Calculated properties

WMoTe4 [Pmn2_1, #31], 2D form, 4L by optB88-vdW => near-Fermi-level density of states (DOS, window half-width ≈ 0.2 eV) 0.262 states/eV per atom
Au [Fm-3m], (001) surface, 10.2 Å film by rSCAN => near-Fermi-level density of states (DOS, window half-width ≈ 0.2 eV) 0.247 states/eV per atom
vanadium(IV) selenide [P-3m1, #164], 2D form, 4L by PBE (remark: not the ground state) => near-Fermi-level density of states (DOS, window half-width ≈ 0.2 eV) 0.511 states/eV per atom, spin polarization P close to the Fermi level -4.64 %, maximum atom-resolved spin moment 0.814 μ_B
PrAg2Si2 [I4/mmm] by PBEsol => near-Fermi-level density of states (DOS, window half-width ≈ 0.2 eV) 2.836 states/eV per atom, spin polarization P close to the Fermi level 90.27 %, maximum atom-resolved spin moment 2.067 μ_B
HfZrTiN3 [Imm2, #44] by PBE => near-Fermi-level density of states (DOS, window half-width ≈ 0.2 eV) 0.372 states/eV per atom
ZrNiGe2 [Pmn2_1, #31] by vdW-DF-cx => near-Fermi-level density of states (DOS, window half-width ≈ 0.2 eV) 0.389 states/eV per atom
ZnCdO2 [P4/mmm] by PBE (remark: doubtful) => near-Fermi-level density of states (DOS, window half-width ≈ 0.2 eV) 0.043 states/eV per atom
NbV [Cmmm] by PBE => near-Fermi-level density of states (DOS, window half-width ≈ 0.2 eV) 1.650 states/eV per atom, mean Fermi speed 3.893 10⁵ m/s
VWN2(100) surface [Imm2, #44], 7.1 Å thick layer by r²SCAN => near-Fermi-level density of states (DOS, window half-width ≈ 0.2 eV) 0.505 states/eV per atom
orthorhombic palladium monosilicide(100) surface, 11.1 Å thick layer by r²SCAN => near-Fermi-level density of states (DOS, window half-width ≈ 0.2 eV) 0.343 states/eV per atom
VCoB2(100) surface [I-4m2, #119], 4.4 Å thick layer by PBEsol => near-Fermi-level density of states (DOS, window half-width ≈ 0.2 eV) 0.904 states/eV per atom
thorium monoantimonide, thin (001)-oriented layer, ~13 Å thick, outermost Sb replaced by Sn by PBEsol => near-Fermi-level density of states (DOS, window half-width ≈ 0.2 eV) 0.740 states/eV per atom